Crystal	Symmetry	Case	Functional	Remark	Result	experimental value
Hf2VMo2	R-3m	+1.2% strain applied along the [11-20] axis	r2SCAN meta-GGA	-	density of states within about 0.2 eV of the Fermi level 1.031 states/eV per atom; energy relative to the unstrained cell 0.838 meV/atom; uniaxial stress, positive in tension 1.373 GPa	-
SrCdZn	P4/nmm	-	MS1	-	density of states within about 0.2 eV of the Fermi level 0.635 states/eV per atom	-
Ta3Nb5Au2	Amm2	at 8 GPa	HISS	-	density of states within about 0.2 eV of the Fermi level 0.667 states/eV per atom	-
W5Nb3	P-4m2	-	mBEEF	doubtful	density of states within about 0.2 eV of the Fermi level 0.785 states/eV per atom	-
fluorite-type PtAl2	Fm-3m	+2.4% strain along [111], no Poisson relaxation	rVV10+SOC	-	density of states within about 0.2 eV of the Fermi level 0.417 states/eV per atom; mean Fermi velocity 9.115 10⁵ m/s; energy relative to the unstrained cell 5.551 meV/atom; uniaxial stress, positive in tension 4.075 GPa	-
SnCGeSi5	Pmm2	-	GFN1-xTB (tight binding)	-	density of states within about 0.2 eV of the Fermi level 0.098 states/eV per atom	-
Ta2GaB	R3m	-	WC	-	density of states within about 0.2 eV of the Fermi level 0.317 states/eV per atom; mean Fermi velocity 4.897 10⁵ m/s	-
VO2(R)	-	+2% strain applied along the [110] axis	DFT-LDA	-	density of states within about 0.2 eV of the Fermi level 0.654 states/eV per atom; spin polarisation near the Fermi level 55.43 %; largest spin moment on one atom 0.748 μB	-
Ta2Al	Fmmm	-	HSE06 hybrid DFT	-	density of states within about 0.2 eV of the Fermi level 0.481 states/eV per atom; mean Fermi velocity 5.759 10⁵ m/s	-
Ti5W4	P-3m1	using the V5W4 cell parameters	r2SCAN+SOC	-	density of states within about 0.2 eV of the Fermi level 1.299 states/eV per atom	-
Ti4S5	I4/m	-	r2SCAN meta-GGA	-	density of states within about 0.2 eV of the Fermi level 0.761 states/eV per atom	-
AlMoPt6	P4/mmm	-	TPSS	-	density of states within about 0.2 eV of the Fermi level 0.789 states/eV per atom	-
Co3Ni	Pm-3m	at 4.5 GPa	HISS	-	density of states within about 0.2 eV of the Fermi level 0.362 states/eV per atom; spin polarisation near the Fermi level -36.48 %; largest spin moment on one atom 2.185 μB	-
TiVCo2As2	P-4m2	-	MS0	-	density of states within about 0.2 eV of the Fermi level 0.214 states/eV per atom; spin polarisation near the Fermi level 93.45 %; largest spin moment on one atom 1.220 μB	-
hcp Ru	P63/mmc	+3% uniaxial strain along [11-20], other dimensions held	rSCAN	-	density of states within about 0.2 eV of the Fermi level 0.802 states/eV per atom; mean Fermi velocity 6.513 10⁵ m/s	-
LaSrMg4	F-43m	-	SCAN	-	density of states within about 0.2 eV of the Fermi level 0.684 states/eV per atom	-
Hf3TaCN3	P4/mmm	-	DFT-LDA	-	density of states within about 0.2 eV of the Fermi level 0.294 states/eV per atom	-
Ta3Ni	P4/mmm	-	GGA-PBEsol	doubtful	density of states within about 0.2 eV of the Fermi level 0.960 states/eV per atom; mean Fermi velocity 2.898 10⁵ m/s	-
Mn	R-3m	-	r2SCAN meta-GGA	-	density of states within about 0.2 eV of the Fermi level 1.297 states/eV per atom; mean Fermi velocity 2.956 10⁵ m/s	-
TaVGa	Imma	-1% biaxial strain in the (100) plane	HSE06 hybrid DFT	-	density of states within about 0.2 eV of the Fermi level 0.480 states/eV per atom; energy relative to the unstrained cell 3.664 meV/atom; mean in-plane stress, positive in tension -4.034 GPa	-
TiMoPtAl3	Amm2	-	DFT-LDA	-	density of states within about 0.2 eV of the Fermi level 0.318 states/eV per atom	-
Ru2RhNiAl4	Pmm2	-3% uniaxial strain along [100]	GGA-PBEsol	doubtful: the average over energy may be far from the value at the Fermi level itself, and can even change the other way	density of states within about 0.2 eV of the Fermi level 0.282 states/eV per atom	-
Mg2Pd	P-3m1	-	HSE06 hybrid DFT	-	density of states within about 0.2 eV of the Fermi level 0.320 states/eV per atom	-
W3V2C5	P-6m2	-	r2SCAN meta-GGA	-	density of states within about 0.2 eV of the Fermi level 0.508 states/eV per atom	-
LaYCuGe	Amm2	-	optB86b-vdW	-	density of states within about 0.2 eV of the Fermi level 0.945 states/eV per atom; mean Fermi velocity 2.402 10⁵ m/s	-
BaCaRh2Ge2	P4mm	-	SCAN	-	density of states within about 0.2 eV of the Fermi level 0.497 states/eV per atom	-
SrGaN	P4/nmm	-3% strain applied along the [100] axis	GGA-PBEsol	-	density of states within about 0.2 eV of the Fermi level 0.177 states/eV per atom; energy relative to the unstrained cell 4.718 meV/atom; uniaxial stress, positive in tension -2.860 GPa	-
Zr3Pt2RuZn3	P-62m	-	HSE06 hybrid DFT	-	density of states within about 0.2 eV of the Fermi level 0.602 states/eV per atom	-
D019 Fe3Sn	P63/mmc	[11-20]–[0001] shear strain: +3.6%	GGA-PBEsol	-	density of states within about 0.2 eV of the Fermi level 0.653 states/eV per atom; spin polarisation near the Fermi level -9.41 %; largest spin moment on one atom 2.242 μB; energy relative to the unstrained cell 3.487 meV/atom; shear stress 2.327 GPa	unstrained Fe3Sn (D0_19, P63/mmc): ordered moment 2.27 μB (for Fe, 77 K)
MnCoNi4	Pmm2	at 10 GPa	vdW-DF2	-	density of states within about 0.2 eV of the Fermi level 1.520 states/eV per atom; spin polarisation near the Fermi level -17.37 %; largest spin moment on one atom 2.596 μB	-
Ti2TaSi3	P2/m	-	optB88-vdW	-	density of states within about 0.2 eV of the Fermi level 0.658 states/eV per atom	-
Ti2W	I4/mmm	-1.5% (001) biaxial strain	DFT-LDA	-	density of states within about 0.2 eV of the Fermi level 1.661 states/eV per atom; mean Fermi velocity 2.719 10⁵ m/s	-